Calculated properties

Rh atom inserted into amorphous Zr$_2$Al$_2$O$_7$, charge state +3, E$_F$ at midgap, averaged over the lowest-energy site of each cell by DFT-r2SCAN (remark: not checked against measurements; a learned potential made the glass) => solution energy referenced to bulk Rh 3.25 eV, E$_{sol}$ (ref. free Rh atom) -2.15 eV
a-InGaZnO$_4$ surface at a coverage of 6.9 OH/nm², band of the Hf-O stretch of O bonded to Hf and two Zn (mixed with the symmetric Zn-O stretch of O bonded to Hf and two Zn; one mode per cell) at the reacting site after the step O-H* + O-HfCl3* → (O)2HfCl2* + HCl (earlier: HfCl4 binds at O-H and loses Cl as HCl), A$_{cell}$ = 1.2 nm² by r2SCAN+rVV10 (remark: such values missed their lab check in r2SCAN+rVV10; one small patch, and a learned potential made the glass; the product may have lower forms) => wave number (harmonic) 706 cm-1, harmonic frequency with H replaced by D 709 cm-1
aqueous conversion of [Fe(C3H4N2)2(H2O)4]²⁺ (octahedral, quintet, ligand bound by 2 ring N, protonated at ring N ×2) to [Fe(C3H4N2)2(H2O)3]²⁺ (trigonal bipyramidal, quintet, ligand bound by 2 ring N, protonated at ring N ×2), balanced by liquid water; ligand, in any protonation state: pyrazole by r2SCAN-D4/SMD//B3LYP-D4 with no outer waters (remark: not checked against measurements) => change in standard Gibbs free energy at 25 °C 3.6 kJ/mol
MgO (magnesium monoxide), $\mathrm{N_{O}}$–$\mathrm{Vac_{O}}$ center, charge 0, spin 1/2, about C2v symmetry, nucleus: O with 6 Mg at 2.09 to 2.14 Å, 2.09 Å from the atom with the most spin by DFT-HSE06 => ¹⁷O isotropic hyperfine coupling constant -17.3 MHz, ¹⁷O anisotropic hfi parameter (A∥ − a)/2 -3.23 MHz, oxygen-17 quadrupole coupling constant (QCC) -0.50 MHz, quadrupolar asymmetry parameter η$_Q$ 0.83, N↑ − N↓ in the atom's Voronoi cell 0.021 electrons, s contribution to the site's PAW-sphere spin magnetisation 0.002 electrons
reaction of [Co(C$_2$H$_3$N$_3$)(H$_2$O)$_5$]³⁺ with C$_2$H$_3$N$_3$ in water to yield [Co(C$_2$H$_3$N$_3$)$_2$(H$_2$O)$_4$]³⁺ and H$_2$O, ligand, in any protonation state: 1,2,4-triazole by ωB97M-V/SMD//B3LYP-D4 with 12 explicit outer waters (remark: this method missed its lab check; the method's mean absolute error on like measurements is 2.5 log units) => log10 K$_{assoc}$ at T = 25 °C 6.1, ΔG° of reaction at 25 °C -34.6 kJ/mol
amorphous Ga-Zn mixed oxide with a molar Ga-to-Zn ratio of 1:2, O atom (bonded to 4 Zn; 3.76 Å from the defect) at an O vacancy holding one H (charge +1; as H on metal; the missing O was bonded to 1 Ga and 2 Zn; nearest metals Ga at 1.8 Å, Zn at 1.9 Å, Zn at 2.4 Å, Zn at 3.3 Å and Zn at 3.4 Å) by HSE06 on r2SCAN geometries (remark: such values missed their lab check; a learned potential made the glass) => ¹⁷O quadrupole coupling constant (C_Q) 4.34 MHz
amorphous In2O3, O atom (bonded to 3 In; 3.83 Å from the defect) at an O vacancy (charge +2; the missing O was bonded to 4 In; nearest metals In at 2.2 Å, In at 2.6 Å, In at 2.7 Å, In at 2.8 Å and In at 3.6 Å) by DFT-r2SCAN (remark: such values missed their lab check; a learned potential made the glass; includes a lasting rearrangement of the glass) => ¹⁷O quadrupole coupling constant (C_Q) 5.46 MHz, η$_Q$ 0.28
one In atom on free-standing pristine monolayer 1H-WSe2, at 6% biaxial tension by HSE06+rVV10 on r2SCAN+rVV10 geometries (remark: not checked against measurements) => penetration barrier through the sheet from the landing site 2.38 eV
GaAs(110) surface without adsorbates, reaction Te (adatom) + As (top layer) → Te (top layer) + As (adatom) (an adatom's exchange into the top layer), lateral cell area of 1.35 nm² by rev-vdW-DF2//r2SCAN+rVV10 (remark: not checked against measurements) => reaction energy 0.13 eV
monoclinic hafnium(IV) oxide in #14, $\mathrm{N_{O}}$–$\mathrm{N_{O}}$ center, on O bonded to 3 Hf at 2.08 Å on average and O bonded to 3 Hf at 2.08 Å on average, magnetization 2 μB per cell at charge +2 and 1 μB per cell at charge +1 by DD-r2SCAN (remark: the spin is unsure) => transition level ε(+2/+1) measured from the VBM 3.01 eV, transition level ε(+2/+1) measured down from the CBM 3.57 eV
amorphous In-Zn mixed oxide with a molar In-to-Zn ratio of 2:1, In atom (bonded to 6 O; 3.60 Å from the defect) at an O vacancy (charge 0; the missing O was bonded to 2 In and 1 Zn; nearest metals In at 1.5 Å, In at 1.9 Å, Zn at 2.1 Å, Zn at 3.6 Å and In at 3.6 Å) by DFT-r2SCAN (remark: such values missed their lab check, which had only other elements; a learned potential made the glass; includes a lasting rearrangement of the glass) => nuclear quadrupole interaction constant C_Q(¹¹⁵In) 171 MHz, η$_Q$ 0.39
4H-carborundum in #186, $\mathrm{B_{C}}$–$\mathrm{Si_{C}}$ center, 4H polytype, charge 0, spin 1/2, on the quasi-cubic site of C and the quasi-cubic site of C, about C1 symmetry, nucleus: Si with 3 C at 1.87 to 1.88 Å and 1 Si at 2.20 Å, 4.91 Å from the atom with the most spin by DD-PBE0 on HSE06 geometries (remark: the isotropic part lacks core polarization) => ²⁹Si Fermi contact term -31.9 MHz, anisotropic HF interaction constant b for ²⁹Si (defined by A∥ = a + 2b) -9.21 MHz
O vacancy in the interface region of SiO$_2$ on relaxed Si$_{0.25}$Ge$_{0.75}$(001), 0.1 Å into the Si0.25Ge0.75 from interface 1, total charge 0, reaction: Si-Si + HF → Si-F + H-Si by r2SCAN+rVV10 + transition-state theory with a kT/h prefactor (remark: one path at one site in one model; an end point may not be fully relaxed; the path dips below its start; not checked against measurements) => log10(k$_f$/s⁻¹) with zero-point energy correction at 125 °C -7.1, log10(k$_f$/s⁻¹) with zero-point energy correction at 400 °C 1.3
2×1-reconstructed Si(100) slab with both atoms of every dimer singly F-terminated, C atom (in C2H6N; bonded to 3 H and N; one of 2 alike) of reacted Sn(NMe2)4 (split into C6H18FN3Sn (with F from the slab, with no bond to the surface) and C2H6N (on Si)), 0.85 nm⁻² coverage by r2SCAN ΔSCF on r2SCAN+rVV10 geometries (remark: its lab check passed, but had no case like this; other products may be lower) => C 1s binding energy (referenced to the vacuum level of the adsorbate-free surface, calibrated to one measured line) 291.14 eV
Ir in Fm-3m, randomly placed As atoms on Ir sites, 12.0 per 100 lattice sites by DFT-PBEsol => theoretical density 20.6 g cm⁻³, ΔV/V$_0$ vs. the defect-free crystal with equal site count (uncertainty ≥ 0.5 percentage points) 1.7 %
GaN (gallium mononitride), $\mathrm{Ca_{Ga}}$–$\mathrm{Cd_{Ga}}$ center, charge +1, spin 3/2, about C1 symmetry, nucleus: Ga with 4 N at 1.91 to 1.95 Å, 4.09 Å from the atom with the most spin by DD-PBE0 on HSE06 geometries (remark: a state with opposed spins is lower; the ground state is unsure) => ⁶⁹Ga quadrupole coupling constant -9.55 MHz, N↑ − N↓ in the atom's Voronoi cell -0.004 electrons